Simulation summary

orthorhombic Ti3SiO8 (Cmmm) (+1.2% shear, axes [010] and [100]) was studied in RPBE, where its strain energy per atom equals 0.255 meV atom⁻¹ and its shear stress equals 0.656 GPa.
Within PBEsol, Ti3PtSi4 (Pm) (+1.6% biaxial strain in the (001) plane, other dimensions held) (remark: doubtful) is found to have a strain energy per atom of 7.420 meV atom⁻¹.
Within PET-OMat-S (machine-learned potential), rhombohedral ordered Hf0.4Ti0.6N (R-3m) ((0001) in-plane biaxial strain of +2%, no out-of-plane cell relaxation) is found to have a strain energy per atom of 15.27 meV atom⁻¹ and an average in-plane stress (σ_xx + σ_yy)/2 (tensile > 0) of 11.13 GPa.
Within PBEsol, the gallium nitride GaN (+2% strain along the [1-100] axis, no transverse cell relaxation) is found to have a strain energy per atom of 4.660 meV atom⁻¹ and a uniaxial tensile stress (negative in compression) of 6.694 GPa.